First-principles data

r2SCAN+rVV10 with HSE06 band edges gives I-42d CuPN2(101) on F-43m CdSe(110) an Ev(CuPN2) - Ev(CdSe) of -0.19 eV and an Ec(CuPN2) - Ec(CdSe) of 1.71 eV. r2SCAN with HSE06 band edges predicts that the V/AlAs(110) contact (remark: this method failed a lab check: a barrier's change between two contacts on one III–V crystal; this method failed a lab check: a barrier's change between two nitrides or other such compounds on Si or Ge) has an electron Schottky barrier of 0.52 eV and a hole Schottky barrier of 1.48 eV. r2SCAN+rVV10 gives the VSi2(0001)/Cu(111) interface an interfacial work of separation of 3.17 J/m2, a W_adh (upper limit 2 × metal surface energy) of 3.17 J/m2, a wetting angle θ of 45 deg and an interfacial spacing d of 2.03 Å. r2SCAN+rVV10 gives YSi2(001) (I41/amd) on Ru2Si(001) (Pnma) an interfacial work of separation of 3.91 J/m2, a minimum atom–atom distance between film and substrate of 2.26 Å and a work function difference (YSi2 minus Ru2Si) of -0.18 eV. DFT (r2SCAN) predicts that Er3Si5 on Si(001), with segregated C has an interfacial energy per unit area (γ_int) of 1.04 J/m2. r2SCAN+rVV10 predicts that Co2MnGa(110) (Fm-3m) on GaP(110) (F-43m) has a minimum atom–atom distance between film and substrate of 2.15 Å and an interfacial dipole shift of 0.47 eV. DFT (r2SCAN) predicts that the TiN/Si(110) contact has an interfacial energy per unit area (γ_int) of 1.94 J/m2. r2SCAN+rVV10 with HSE06 band edges gives Ama2 Sr2SnS4(010) on R3m InSe(0001) an Ev(Sr2SnS4) - Ev(InSe) of 0.22 eV and an Ec(Sr2SnS4) - Ec(InSe) of 2.68 eV. DFT (r2SCAN) predicts that amorphous Hf0.8Si0.2O2 on GaN (remark: a learned potential made the glass) has a density ρ of the insulating film of 7.285 g/cc and a gate dielectric optical permittivity ε_opt of 3.510. r2SCAN with HSE06 band edges gives Mg on BAs(001) (remark: this method failed a lab check: a barrier's change between two contacts on one III–V crystal; this method failed a lab check: a barrier's change between two nitrides or other such compounds on Si or Ge) an electron Schottky barrier of 1.43 eV and a hole Schottky barrier of 0.33 eV. r2SCAN+rVV10 with HSE06 band edges predicts that NiS(11-20) (R3m)/BaSnO3(100) (Pm-3m) (remark: this method failed a lab check: a barrier's change between two metals on one substrate) has an electron Schottky barrier of 0.52 eV and a hole Schottky barrier of 2.07 eV. r2SCAN+rVV10 predicts that Cu3TaS4(110) (P-43m) on TiPtSn(110) (F-43m) has an interfacial work of separation of 1.51 J/m2, a minimum atom–atom distance between film and substrate of 2.28 Å and an interfacial dipole shift of 0.69 eV. r2SCAN+rVV10 gives NiSi2(111) (Fm-3m) on YSi2(103) (I41/amd) an interfacial work of separation of 2.04 J/m2, a minimum atom–atom distance between film and substrate of 2.30 Å and a work function difference (NiSi2 minus YSi2) of 0.34 eV. DFT (r2SCAN) predicts that the ErSi/InAlAs2(110) contact has an interfacial energy per unit area (γ_int) of 0.31 J/m2. a dielectric-dependent hybrid + spin-orbit coupling gives the SrTiO3/NaNbO3 heterojunction, (001) orientation, at the in-plane lattice constant of KTaO3 (remark: this method failed a lab check: barrier for electrons) an Ec(NaNbO3) - Ec(SrTiO3) of -0.342 eV. r2SCAN+rVV10 predicts that Ag(111) on C(001) (diamond structure) has an interfacial spacing d of 2.08 Å.